Calculated properties

At the HSE06 on r²SCAN geometries level, a Ga atom (bonded to 4 O at 1.81 to 1.88 Å) in a-InGaZnO4 model prepared by cooling at 3 K/ps (pristine structure from quench run 1) (remark: such values missed their lab check; a learned potential made the glass) shows a nuclear quadrupole coupling constant C_Q of ⁷¹Ga of -13.1 MHz.